## trigonal Au2Cu(0001) surface in P-3m1, #164, 6.6 Å film
SevenNet-0 (machine-learned potential) results
surface energy: 0.5 J/m²

## L10 NiCu
LDA results
formation energy: 0.0 eV per atom

## orthorhombic LiCH3S3 in Pna21, #33, neutral V_C, 64-atom cell
PBE+D3(BJ) results
largest shift of a host atom: 1.840 Å

## trigonal Se (selenium) in P3121, #152, As_Se, 1 in 27
SevenNet-0+D3(BJ) (machine-learned potential) results
substitution energy: 0.2 eV

## tetragonal WMo2(001) surface in I4/mmm, #139, 9.4 Å film
PBE results
density of states within about 0.2 eV of the Fermi level: 0.926 states/eV per atom

## trigonal AlBN2(11-20) surface in P3m1, #156, 8.6 Å film
LDA results
calculated band gap: 2.8 eV

## alpha-quartz silica(0001) surface in P3221, #154, 7.4 Å film
HSE06@PBE results
ionization potential: 9.8 eV
experimental value: SiO2 (amorphous): ionisation energy 9.4 eV

## famatinite-type Cu3SbSe4, neutral Cu_Sb, 32-atom cell
PBEsol results
density of states within about 0.4 eV of the Fermi level: 0.500 states/eV per atom